Simulation summary

PET-OMat-S (machine-learned potential) gives La<sub>2</sub>Mn<sub>3</sub>AuSi<sub>4</sub> (P-4m2) (ε<sub>biax</sub> = +0.5% in the (001) plane) a cell volume per atom of 17.9 Å³ per atom.
PBE gives CrNi<sub>3</sub> (R-3m) a cell volume per atom of 11.0 Å³ per atom.